1. silicon monoselenide (Cmc21, #36), (010) slab: r2SCAN+D4 ionization energy 4.9 eV
2. ordered Zr0.75Ti0.25N (R-3m, #166): r²SCAN volume 11 Å³ per atom
3. Au2InGe (Pmmn): r²SCAN bulk modulus 93 GPa
4. KSbS2 (C2/c, #15): r2SCAN, on the structure from HSE06+D3 electronic permittivity in r2SCAN 5.60
5. BWO (Pca21, #29): GGA-PBEsol magnetic moment 0.0 μB per atom
6. ZnHfN2 (P3m1, #156): r²SCAN shear modulus 94 GPa, Young's modulus 243 GPa
7. Ba4Zr3O10 (I4/mmm, #139): DD-r2SCANH with spin-orbit coupling calculated band gap 5.7 eV
8. GeSb4S7 (P-3m1, #164): HSE06+D3 calculated least direct gap 0.61 eV, density 4.86 g/cm³, energy above competing phases 94 meV/atom
9. CuIn5Te8 (C2, #5), (11-2) slab: r2SCAN+rVV10 surface energy 0.5 J/m²
10. telluronevskite (Bi3TeSe2): HSE formation energy -0.3 eV per atom
11. Th2Zn17-type Sm2Fe15Al2: GGA-PBEsol mean spin polarisation of a current that phonons alone scatter 46 %, largest spin polarisation along any direction of a current that phonons alone scatter 50 %, size of the mean spin polarisation of a current that phonons alone scatter 46 %, phonon-limited resistivity at 300 K along the best direction 85.93 μΩ cm
12. strontium dialuminate (C2/c, #15): r²SCAN static dielectric constant 7
13. Y4CN (C2/m, #12), (31-1) slab: r²SCAN work function 2.5 eV
14. Bi3ScSe6 (P21/m): strained cells' levels (r2SCAN, without spin-orbit coupling) electrons' deformation potential 1.6 eV
15. Sr2In2S5 (P-3m1, #164): r2SCAN+rVV10 lattice thermal conductivity along a at 300 K by the Boltzmann equation in r2SCAN 7.15 W/(m K), lattice thermal conductivity along b at 300 K by the Boltzmann equation in r2SCAN 7.15 W/(m K), lattice thermal conductivity along c at 300 K by the Boltzmann equation in r2SCAN 1.69 W/(m K), free path beyond which half of the heat is carried at 300 K by the Boltzmann equation in r2SCAN 28.2 nm, mean lattice thermal conductivity with one isotope of each element at 300 K by the Boltzmann equation in r2SCAN 5.35 W/(m K), share of the heat-carrying phonons' scattering that is by four-phonon collisions at 300 K by the Boltzmann equation in r2SCAN 11.7 %
16. pyroxene-type BiGaO3: r2SCANh volume 14 Å³ per atom
17. orthorhombic copper metagermanate (Pmma, #51): r2SCAN+U+rVV10 share of the heat-carrying phonons' scattering that is by four-phonon collisions at 300 K by the Boltzmann equation in r2SCAN+U 18.0 %, free path beyond which half of the heat is carried at 300 K by the Boltzmann equation in r2SCAN+U 16.7 nm
18. YbSe2 (I4/mcm, #140): r²SCAN density 7.83 g/cm³, energy above competing phases 102 meV/atom, cohesive energy 3.87 eV/atom
19. calcium zirconium borate (R-3, #148): HSE calculated least direct gap 6.34 eV, calculated band gap with spin-orbit coupling 6.34 eV, density 3.63 g/cm³, energy above competing phases 8 meV/atom
20. La2Co2Br (P-6m2, #187): r2SCAN, from the optical spectrum plasma energy of the free electrons 1.99 eV
21. chalcopyrite cadmium tin diphosphide (I-42d, #122): r²SCAN shear modulus 32 GPa, Young's modulus 81 GPa
22. CsHgTl (C2/m): r2SCAN, with independent particles film's extinction coefficient k at 193 nm 1.03, film's refractive index n at 193 nm 0.73, thickness for an optical density of 3 at 193 nm 111 nm
23. BaSr2Y2Cu2PtO10 (C2/m, #12): r2SCAN+U density 6.47 g/cm³, energy above competing phases 42 meV/atom
24. Na2CdSnS4 (I-4, #82): HSE lattice thermal conductivity along a at 300 K by the Boltzmann equation in HSE06 2.37 W/(m K), lattice thermal conductivity along b at 300 K by the Boltzmann equation in HSE06 2.37 W/(m K), lattice thermal conductivity along c at 300 K by the Boltzmann equation in HSE06 2.52 W/(m K), free path beyond which half of the heat is carried at 300 K by the Boltzmann equation in HSE06 35.8 nm, mean lattice thermal conductivity with one isotope of each element at 300 K by the Boltzmann equation in HSE06 2.43 W/(m K), share of the heat-carrying phonons' scattering that is by four-phonon collisions at 300 K by the Boltzmann equation in HSE06 15.5 %